Calculated properties

formula  space group  theory  result
Au3IrBa6  P21/c  DFT (r2SCAN)  average Bader volume of Ba 35.1 Å^3; average Bader volume of Ir 42.1 Å^3; average Bader volume of Au 48.2 Å^3
CuK2CsO2  Pnnm  DFT (r2SCAN)  energy spacing of the two uppermost valence bands 0.00 eV
Au2CuPt3  P-3m1  DFT (r2SCAN)  average Bader charge of Pt -0.16 e; average Bader charge of Cu 0.39 e; average Bader charge of Au 0.05 e
ThCr2Ge2  I4/mmm  DFT (r2SCAN)  ε2 at 0.5 eV excluding the intraband (Drude) term 11; ε2 at 0.75 eV excluding the intraband (Drude) term 7.0; ε2 at 1 eV excluding the intraband (Drude) term 16; ε2 at 1.25 eV excluding the intraband (Drude) term 18; ε2 at 1.5 eV excluding the intraband (Drude) term 16; ε2 at 2 eV excluding the intraband (Drude) term 23